Q: What does DFT-PBEsol give for AlGaP₂ in P4̄m2, no. 115 (remark: without LO-TO splitting)?
A: The ω_max(Γ) is 435 cm⁻¹.

Task: estimate the DFT (LDA) result for ScIn2GaO6 in R3 (+2% biaxial strain in the (0001) plane, other dimensions held).
Answer: direction-averaged hole mass mh (harmonic mean) 1.688 m₀, ΔE vs. the undeformed cell 13.80 meV/atom and mean in-plane stress (negative in compression) 9.178 GPa

Task: estimate the GFN1-xTB (tight binding) result for AlB₅P₆ in Amm2, no. 38 (at p = 2 GPa).
Answer: D(E) averaged from about 0.4 eV below to about 0.4 eV above EF 0.100 states/eV per atom

Task: estimate the DFT-r2SCAN result for Al₂PtRh in C2/m, no. 12.
Answer: D(E) averaged from about 0.2 eV below to about 0.2 eV above EF 0.540 states/eV per atom and Fermi-surface average of vF 5.470 10⁵ m/s